Simulation summary

- Ru-Au compound Ru₃Au₅ (#12): r²SCAN enthalpy of formation 0.04 eV atom⁻¹
- LaNdMn₂As₂Te₂ (#156): r2SCAN+rVV10 enthalpy of formation -1.11 eV atom⁻¹
- Zn3BN3 (R-3): r²SCAN enthalpy of formation -0.36 eV atom⁻¹
- U-Co-Ni compound U₅Co₃Ni (#156): r²SCAN enthalpy of formation -0.09 eV atom⁻¹